Simulation summary

Pd4SiGe3 in P21/m, pressurized to 6 GPa | r²SCAN | maximum first-shell bond length around silicon 2.842 angstrom | volume strain εV -3.773 %
SnSi3CGe3 in Cm, (001) in-plane biaxial strain of -1.5% | PBEsol | maximum first-shell bond length around silicon 2.368 angstrom | out-of-plane strain ε⊥ for the (001) orientation 1.128 %
GeSi2N4 in Pm, pressurized to 10 GPa | PBE | maximum first-shell bond length around silicon 1.759 angstrom | volume strain εV -4.255 %
GeSiN2O in Cc, pressurized to 4 GPa | PBE | maximum first-shell bond length around silicon 1.738 angstrom | volume strain εV -4.362 %